When SnCd6Sc2C (R3m) is calculated with r2SCAN, for the best-conducting or the mean polarisation, the lowest plasmon energy (best-conducting or mean polarization) is 9.90 eV.

When Y2C2I (C2/m) is calculated with r2SCAN+rVV10, for the best-conducting or the mean polarisation, the lowest plasmon energy (best-conducting or mean polarization) is 16.00 eV.

We ran r2SCAN, for the best-conducting or the mean polarisation on SnMgY (I4/mmm) and found that its lowest plasmon energy (best-conducting or mean polarization) is 13.49 eV.

We ran PBEsol, for the best-conducting or the mean polarisation on AlCoYSi (Cmcm) (wavelength: 633, thickness: 10) and found that its lowest plasmon energy (best-conducting or mean polarization) is 15.83 eV.

We ran PBEsol, for the best-conducting or the mean polarisation on InAc3 (Pm-3m) (wavelength: 532, thickness: 10) (remark: above a zero of ε1 at 0.87 eV that is too damped to count) and found that its lowest plasmon energy (best-conducting or mean polarization) is 9.76 eV.

We ran r2SCAN, for the best-conducting or the mean polarisation on Bi7PdNa8Sb2 (Pm) (wavelength: 633, thickness: 10) and found that its lowest plasmon energy (best-conducting or mean polarization) is 3.62 eV.

We ran r2SCAN, for the best-conducting or the mean polarisation on SrAu2Al2 (I4/mmm) and found that its lowest plasmon energy (best-conducting or mean polarization) is 9.09 eV.

When Cd4MgCa (F-43m) (wavelength: 300, thickness: 10) is calculated with PBEsol, for the best-conducting or the mean polarisation, the lowest plasmon energy (best-conducting or mean polarization) is 8.40 eV.

We ran r2SCAN, for the best-conducting or the mean polarisation on BaPd2As2 (P4/mmm) (remark: above a zero of ε1 at 1.56 eV that is too damped to count) and found that its lowest plasmon energy (best-conducting or mean polarization) is 12.40 eV.

We ran r2SCAN+rVV10, for the best-conducting or the mean polarisation on Th2BaP3 (P-3m1) and found that its lowest plasmon energy (best-conducting or mean polarization) is 1.07 eV.

We ran r2SCAN+rVV10, for the best-conducting or the mean polarisation on MgCuAl (Pnma) and found that its lowest plasmon energy (best-conducting or mean polarization) is 14.31 eV.

We ran r2SCAN, for the best-conducting or the mean polarisation on CdBa2 (I4/mmm) (wavelength: 633, thickness: 10) and found that its lowest plasmon energy (best-conducting or mean polarization) is 7.24 eV.

When ThBiY2O4 (P4/mmm) is calculated with r2SCAN+rVV10, for the best-conducting or the mean polarisation, the lowest plasmon energy (best-conducting or mean polarization) is 2.03 eV.

We ran r2SCAN, for the best-conducting or the mean polarisation on Chevrel-phase Mo6YS8 (R-3) (remark: above a zero of ε1 at 0.54 eV that is too damped to count) and found that its lowest plasmon energy (best-conducting or mean polarization) is 21.58 eV.

We ran PBEsol, for the best-conducting or the mean polarisation on Pt2YLi (Fm-3m) (wavelength: 633, thickness: 10) (remark: above a zero of ε1 at 3.32 eV that is too damped to count) and found that its lowest plasmon energy (best-conducting or mean polarization) is 11.43 eV.

When Li2PdGa (F-43m) (wavelength: 633, thickness: 10) is calculated with PBEsol, for the best-conducting or the mean polarisation (remark: above a zero of ε1 at 4.08 eV that is too damped to count), the lowest plasmon energy (best-conducting or mean polarization) is 7.04 eV.